Within QSGW, As2 In2 Sr1 (P6_3/mmc, no. 194) is found to have a least direct gap by QSGW of 0.44 eV.
C2 Nb1 Ti1(10-14) surface (R-3m, no. 166) was studied in RPBE, where its adsorption energy of H by RPBE equals 0.11 eV, its adsorption energy of N by RPBE equals 0.33 eV and its adsorption energy of H less that of N by RPBE equals -0.23 eV.
Within r²SCAN, Cs1 Cu1 Lu2 Se4 (Cmcm, no. 63) (elements: metals) (remark: another defect is cheaper) is found to have an energy of the cheapest swap of two unlike atoms of 2.14 eV.
Pr3 Si2 (P4/mbm, no. 127) was studied in r²SCAN (remark: 4f moments left out), where its largest atomic moment equals 0.13 μB, its magnetisation equals 0.06 T, its size of the spin polarisation at Fermi level equals 32 % and its lead of parallel spins over the best other order equals 7 meV per magnetic atom.
Within HSE, F5 Sc1 Sr1 (C2/c, no. 15) is found to have a calculated least direct gap of 8.36 eV.
As1 In1 Te3 (P3m1, no. 156) was studied in r2SCAN+rVV10, where its net moment equals 0.0 μB per atom.
Cd3 S4 Te1 Zn2 (Imm2, no. 44) was studied in r2SCAN+rVV10, where its energy of formation equals -0.8 eV per atom.
Within r²SCAN, Ag8Sn3 (P21/m) is found to have a density of 9.64 g/cm³, an energy above competing phases of 32 meV/atom, a cohesive energy of 2.94 eV/atom and a states at Fermi level of 0.25 per eV per atom.
Within r²SCAN, a neutral v_Al center in Al3 Fe1 O8 Zn2 (R-3m, no. 166) (Al-rich) is found to have a defect formation energy of 9.2 eV.
Cu5 Pd5 Sm2 (Amm2, no. 38) (spin-unpolarized) was studied in r²SCAN, where its volume equals 16 Å³ per atom.
hexagonal GeSb4Te7 (P-3m1, no. 164) was studied in evGW0 from r2SCAN, where its least direct gap by evGW0 equals 0.67 eV.
O6 Sc2 Te1 (P321, no. 150) was studied in r2SCAN+D4, where its bulk modulus equals 171 GPa.
Within r²SCAN, Cu3 Ti5 (P4/mmm, no. 123) is found to have a shear modulus of 52 GPa and a Young's modulus of 137 GPa.
Ca1 O8 P2 Sr2 (R-3m, no. 166) was studied in r²SCAN, where its bulk modulus equals 101 GPa.
Within HSE, Mg1 O4 Se1 (Cmcm, no. 63) is found to have a calculated band gap of 5.3 eV.
La5 O12 W2 (C2/m, no. 12) was studied in r²SCAN, where its volume equals 15 Å³ per atom.